DFT results

We ran r2SCAN+SOC on SrSiAs₂ (I4̄2d, No. 122) and found that its SOC-induced valence-band spin splitting is 5 meV, its VB spin-splitting coefficient α is 0.18 eV Å and its conduction-electron spin splitting is 14 meV.
We ran r2SCAN+SOC on Rb3K2AuP2 (R-3m) and found that its SOC-induced valence-band spin splitting is 0.00 meV, its VB spin-splitting coefficient α is 0.00 eV Å, its conduction-electron spin splitting is 0.00 meV and its spin-splitting coefficient αCB is 0.00 eV Å.
We ran r2SCAN+SOC on Rb₂TlSb (P2₁/m, No. 11) and found that its SOC-induced valence-band spin splitting is 0.00 meV, its VB spin-splitting coefficient α is 0.00 eV Å, its conduction-electron spin splitting is 0.00 meV and its spin-splitting coefficient αCB is 0.00 eV Å.
We ran r2SCAN+SOC on Sr₂BiAlS₅ (Cmc2₁, No. 36) and found that its SOC-induced valence-band spin splitting is 4 meV, its conduction-electron spin splitting is 16 meV and its spin-splitting coefficient αCB is 0.29 eV Å.
We ran r2SCAN+SOC on C12H10Cl2HgN4O2 (P2/c) and found that its SOC-induced valence-band spin splitting is 0.00 meV, its VB spin-splitting coefficient α is 0.00 eV Å, its conduction-electron spin splitting is 0.00 meV and its spin-splitting coefficient αCB is 0.00 eV Å.
When AgBrCl₆ (P1̄, No. 2) is calculated with r2SCAN+SOC, the SOC-induced valence-band spin splitting is 0.00 meV, the VB spin-splitting coefficient α is 0.00 eV Å, the conduction-electron spin splitting is 0.00 meV and the spin-splitting coefficient αCB is 0.00 eV Å.
When KZn₂AcF₈ (I4̄, No. 82) is calculated with r2SCAN+SOC, the SOC-induced valence-band spin splitting is 1 meV and the conduction-electron spin splitting is 0.00 meV.
We ran r2SCAN+SOC on Cs₃BaCa₂Cl₉ (P3̄m1, No. 164) and found that its SOC-induced valence-band spin splitting is 0.00 meV, its VB spin-splitting coefficient α is 0.00 eV Å, its conduction-electron spin splitting is 0.00 meV and its spin-splitting coefficient αCB is 0.00 eV Å.
We ran r2SCAN+SOC on YCuSc₄S₈ (R3m, No. 160) and found that its SOC-induced valence-band spin splitting is 0.00 meV, its VB spin-splitting coefficient α is 0.08 eV Å and its conduction-electron spin splitting is 0.00 meV.
When RbTl₄Cl₅ (Immm, No. 71) is calculated with r2SCAN+SOC, the SOC-induced valence-band spin splitting is 0.00 meV, the VB spin-splitting coefficient α is 0.00 eV Å, the conduction-electron spin splitting is 0.00 meV and the spin-splitting coefficient αCB is 0.00 eV Å.
We ran r2SCAN+SOC on Na₂CaGeCl₆ (R3, No. 146) and found that its SOC-induced valence-band spin splitting is 0.00 meV, its conduction-electron spin splitting is 61 meV and its spin-splitting coefficient αCB is 0.25 eV Å.
We ran r2SCAN+SOC on FrIn5S8 (C2/m) and found that its SOC-induced valence-band spin splitting is 0.00 meV, its VB spin-splitting coefficient α is 0.00 eV Å, its conduction-electron spin splitting is 0.00 meV and its spin-splitting coefficient αCB is 0.00 eV Å.